DFT results

1. N_O defect near the interface between amorphous HfO2 and the amorphous SiO2 beneath it, within a-HfO2, 1.3 Å beyond interface 1, first shell of 3 Hf: HISS (remark: one site in one model; a metastable level in HSE06; includes a wider rearrangement of the stack; not converged with the cell's size; the same calculation in HSE06 missed its lab check) Et − Ev (+2/+1), a-HfO2 3.09 eV, Et − Ev (+1/0), a-HfO2 2.39 eV